First-principles data

Bi3SbSn4O14 [R-3m, No. 166] was studied in LAK (remark: doubtful: it includes the strain energy of another functional's geometry), where its excess enthalpy over a mechanical mixture of Fd-3m Bi2Sn2O7 and Fd-3m Sb2Sn2O7 equals -1.889 meV atom⁻¹. BiSbSn2O7 [Imma, No. 74] was studied in BLYP (remark: doubtful: it includes the strain energy of another functional's geometry), where its excess enthalpy over a mechanical mixture of Fd-3m Bi2Sn2O7 and Fd-3m Sb2Sn2O7 equals -0.922 meV atom⁻¹.